HSE06, with r2SCAN's spin-orbit correction gives rock-salt sodium bromide a calculated absorber energy bandgap (Eg) in the photodiode of 5.33 eV.
HSE06, with r2SCAN's spin-orbit correction gives Ba6 O8 Zr1 in Fm-3m a calculated absorber energy bandgap (Eg) in the photodiode of 3.92 eV.
HSE06, with r2SCAN's spin-orbit correction gives Se4 Sn2 Zr1 in Pbam a calculated absorber energy bandgap (Eg) in the photodiode of 0.99 eV.
HSE06, with r2SCAN's spin-orbit correction predicts that ZnAlSbTe in Pmm2 (wavelength: 355, thickness: 2000, diameter: 80, bias: 5, gap: HSE06, bands: semilocal) has a calculated absorber energy bandgap (Eg) in the photodiode of 1.21 eV.
HSE06, with r2SCAN's spin-orbit correction gives Ce1 Hf3 O8 in P-1 a calculated absorber energy bandgap (Eg) in the photodiode of 3.83 eV.
HSE06, with r2SCAN's spin-orbit correction predicts that P2 S6 Sb1 Tl1 in P21 has a calculated absorber energy bandgap (Eg) in the photodiode of 2.55 eV.
HSE06, with r2SCAN's spin-orbit correction predicts that PbHfS3 in Pnma (wavelength: 355, thickness: 2000, diameter: 80, bias: 5, gap: HSE06, bands: hse06) has a calculated absorber energy bandgap (Eg) in the photodiode of 1.68 eV.
HSE06, with r2SCAN's spin-orbit correction predicts that Cd3 Mg2 S4 Te1 in Cm (wavelength: 670, thickness: 2500, diameter: 30, bias: 5, gap: HSE06, bands: semilocal) has a calculated absorber energy bandgap (Eg) in the photodiode of 1.82 eV.